{"formula": "clean (100) surface of silicon with p(2×2) ordering of buckled dimers", "case": "Si atom (bonded to 2 F, and to 2 Si of the surface) of intact adsorbed SiF2, coverage = 0.85/nm2", "xc": "PBEsol ΔSCF on r2SCAN+rVV10 geometries", "remark": "its lab check passed, but had no case like this", "core-level Si 2p3/2 binding energy (from the vacuum level of the adsorbate-free surface, calibrated to one measured line) [eV]": 106.43, "core-level Si 2p3/2 binding-energy shift (relative to the substrate's own line) [eV]": 2.09}
{"formula": "dehydrated amorphous SiO2 with strained, exposed Si sites and 1.4 free OH/nm²", "case": "Si atom (in C3H7Cl2Si; bonded to C and 2 Cl, and to O of the surface) of reacted Si(nPr)Cl3 (split into C3H7Cl2Si (on O) and Cl (on Si)), coverage = 0.69/nm2", "xc": "r2SCAN ΔSCF on r2SCAN+rVV10 geometries", "remark": "its lab check passed, but had no case like this; one small patch, and a learned potential made the glass; the surface is metastable, as it has a lower form; other products may be lower", "core-level Si 2p3/2 binding energy (from the vacuum level of the adsorbate-free surface, calibrated to one measured line) [eV]": 108.34, "core-level Si 2p3/2 binding-energy shift (relative to the substrate's own line) [eV]": -0.47, "initial-state part of the Si 2p3/2 shift (relative to the substrate's own line) [eV]": -0.07, "final-state (screening) part of the Si 2p3/2 shift (relative to the substrate's own line) [eV]": -0.40}